First-principles data

PBEsol run on LiTlSe2 [I-42d], (110) surface, 10.5 Å film finished: surface energy σ = 0.35 J/m²
PBEsol run on SnCrO2 [R-3m, no. 166], sulfur dopant on an oxygen site, 1 in 14 finished: ΔE_sub = 2.80 eV
r²SCAN+SOC run on WTaGe [P31m, no. 157], titanium dopant on a tantalum site, 1 in 9 (remark: doubtful: it includes the strain energy of another functional's geometry) finished: ΔE_sub = -0.50 eV
PBEsol run on Ra2SrPtO6 [Fm-3m], (110) surface, 12.1 Å film finished: surface energy σ = 0.89 J/m²
r²SCAN run on Y3SbO7 [Cmcm, no. 63], silicon dopant on an antimony site, 1 in 4 finished: total magnetization of the cell = 1 μB, largest on-site spin moment = 0.385 μB
HSE06 run on (010)-oriented VTiO4 surface [Imm2, no. 44], 7.5 Å film finished: electron affinity χ = 4.31 eV
PBEsol run on ordered Sr0.8Ca0.2O [I4/m, no. 87] finished: hole conductivity effective mass (directional harmonic mean) = 0.828 m0, Hill shear modulus = 62.13 GPa, VRH-averaged elastic modulus E = 153.5 GPa, c11 = 185.7 GPa, c12 = 55.20 GPa
LDA run on Bi2Pd3S2 [I213, no. 199], neutral palladium antisite on the bismuth site, 28-atom cell finished: electronic DOS in a window of about ±0.4 eV centered on the Fermi energy = 0.335 states/eV per atom
PBEsol run on (110)-oriented Zn2PdCo surface [P4/mmm, no. 123], 4.1 Å film finished: surface energy σ = 1.57 J/m²
PBEsol+DMFT run on AlFeO4 [I41md, no. 109], neutral aluminum monovacancy, 36-atom cell (remark: not the ground state) finished: maximum dynamically screened moment of a d shell in the paramagnetic state = 2.811 μB, maximum short-time (τ = 0) d-shell moment = 3.086 μB
LDA run on Pt4BaSi4, (100)-oriented film, about 13 Å thick (on the ordered crystal's own axes) finished: E_vac − E_F = 4.17 eV
WC run on (11-20)-oriented AlB2-type TaB2 surface, 9.3 Å film (remark: doubtful: it includes the strain energy of another functional's geometry) finished: surface energy σ = 2.62 J/m²
optB88-vdW run on Ir2S3 [Pbcn, no. 60], lead dopant on an iridium site, 1 in 16 (remark: doubtful: it includes the strain energy of another functional's geometry) finished: ΔE_sub = 2.10 eV
LDA run on GaIn2AsSb2 [I-4m2, no. 119], aluminum dopant on an indium site, 1 in 10 (remark: doubtful: it includes the strain energy of another functional's geometry) finished: ΔE_sub = -0.32 eV
r²SCAN run on TaCo3 [I4/mmm], (100) surface, 9.0 Å film (remark: doubtful) finished: E_vac − E_F = 4.40 eV
HSE06 run on In3PdRh2Mg3 [P-62m, no. 189], neutral indium monovacancy, 27-atom cell finished: electronic DOS in a window of about ±0.4 eV centered on the Fermi energy = 0.362 states/eV per atom
PBEsol run on (001)-oriented SnVS4 surface [P21/c, no. 14], 6.2 Å film finished: E_vac − E_VBM = 4.86 eV
HSE06+D3 run on ScOCl [Pmmn] (remark: doubtful) finished: electron band mass = 1.75 m0
HSEsol run on AuAlClBr3, Se substituting for Br (site 2 of 3) in a sheet, 1 in 18 (remark: doubtful) finished: E_vac − E_VBM = 7.57 eV
HSE06 run on InAg8Te6 [P1], far pair (remark: doubtful: it includes the strain energy of another functional's geometry) finished: pair interaction energy E_int (negative values indicate attraction) = 0.305 eV
r²SCAN run on (010)-oriented Rh3Zr3Hf2 surface [Immm, no. 71], 11.7 Å film finished: nearest-neighbor distance averaged over all atoms = 2.737 Å, slab thickness between the outermost nuclei = 9.864 Å, closest atom–atom distance = 2.667 Å
r²SCAN run on CuFeTa4 [P4/mcc, no. 124], aluminum dopant on an iron site, 1 in 4 finished: electronic DOS in a window of about ±0.4 eV centered on the Fermi energy = 0.934 states/eV per atom
MACE-MPA-0+D3(BJ) (machine-learned potential) run on In4Pd8Ti6ZrHfSb4 [C2, no. 5] finished: bulk modulus K = 119 GPa
r²SCAN run on CuAgAuPd [P4mm, no. 99] finished: atomic volume = 15.3 A^3/atom